Computed values

Zn2Sn2SbP3 in C2 by r2SCAN+rVV10 → phonon contribution to the Helmholtz free energy (T = 50 K) 36 meV atom⁻¹, phonon contribution to the Helmholtz free energy (T = 100 K) 32 meV atom⁻¹, phonon contribution to the Helmholtz free energy (T = 200 K) 13 meV atom⁻¹, phonon contribution to the Helmholtz free energy (T = 298 K) -16 meV atom⁻¹, phonon contribution to the Helmholtz free energy (T = 600 K) -145 meV atom⁻¹, phonon contribution to the Helmholtz free energy (T = 1000 K) -376 meV atom⁻¹
Zn2NiV3O8 in C2 by r2SCAN+U → phonon contribution to the Helmholtz free energy (T = 50 K) 68 meV atom⁻¹, phonon contribution to the Helmholtz free energy (T = 100 K) 67 meV atom⁻¹, phonon contribution to the Helmholtz free energy (T = 200 K) 59 meV atom⁻¹, phonon contribution to the Helmholtz free energy (T = 298 K) 45 meV atom⁻¹, phonon contribution to the Helmholtz free energy (T = 600 K) -36 meV atom⁻¹, phonon contribution to the Helmholtz free energy (T = 1000 K) -198 meV atom⁻¹